At the LDA on r2SCAN+rVV10 geometries level, a shorted FeCAP made of (111)-oriented Pca21 ZrO<sub>2</sub> and Ru(0001) electrodes (6 cation planes thick, hcp Ru strained to fit the film, abrupt single-domain model, polarization counted from cubic fluorite, polarized from bottom to top, with one O vacancy just above cation plane 5 from the bottom (by its place in the cubic fluorite), on a site that is fourfold in the bulk, one per 46 Å², neutral cell) (remark: not checked against measurements) shows a vacancy formation energy (relative to O2 at 0 K, uncorrected) of 5.98 eV.

According to rev-vdW-DF2//r2SCAN+rVV10, the reaction O-H* + O-Ta(NMe2)4* → (O)2Ta(NMe2)3* + HNMe2 (later ligand exchange; following O-H* + Ta(NMe2)5 → O-Ta(NMe2)4* + HNMe2; the grafted Ta is bonded to one O of the surface) on hydroxylated Al<sub>2</sub>O<sub>3</sub>(0001) of the α phase, with 15.3 bridging OH groups per nm² (simulation box cross-sectional area: 1.37 nm2) (remark: r2SCAN+rVV10 missed its lab check on barriers; a lower path may exist) has an activation barrier of 0.58 eV and a reverse barrier (from the adsorbed products) of 1.31 eV.

According to PBEsol, Pca2₁ HfO<sub>2</sub> with 12.5% Ce on the cation sites (in-plane cell vectors of the polar phase's (111) plane scaled by -2% biaxial strain, own orientation of lowest energy, one special quasi-random Hf<sub>28</sub>Ce<sub>4</sub>O<sub>64</sub> cell) (remark: not checked against measurements) has a shortest edge of the pseudocubic cell of 5.050 Å, a middle edge of the pseudocubic cell of 5.076 Å and a longest edge of the pseudocubic cell of 5.216 Å.

At the HSE06 level, a complex of Be replacing Ga and Mg replacing Ga in beta-Ga<sub>2</sub>O<sub>3</sub> (space group C2/m) (lowest-energy structure taken separately for each charge) (remark: not checked against measurements) shows a transition level above valence band (0/-1) of 1.44 eV, a pressure coefficient of the transition level's height above the valence band (0/-1) of -21 meV/GPa and a pressure coefficient of the transition level's depth below the conduction band (0/-1) of 67 meV/GPa.